Pt(111), with a quarter layer of O in fcc hollows (2×2), surface Pt atom (bonded to O and 9 Pt, and to C of the adsorbate; 0.8 Å below the adsorbate-free surface's top heavy atom) beside the adsorbed product of the step RuCp2 → Ru(C5H5)* + C5H5*, coverage 0.94 per nm² / r²SCAN ΔSCF on r²SCAN+rVV10 geometries (remark: its lab check passed, but had no case like this; the program warned about the relaxation's electronic state; the product may have lower forms) / core-level Pt 4f7/2 binding energy (from the Fermi level, calibrated to one measured line): 71.57 eV / core-level Pt 4f7/2 binding-energy shift (relative to the substrate's own line): 0.51 eV / initial-state part of the Pt 4f7/2 shift (relative to the substrate's own line): 0.29 eV / final-state (screening) part of the Pt 4f7/2 shift (relative to the substrate's own line): 0.22 eV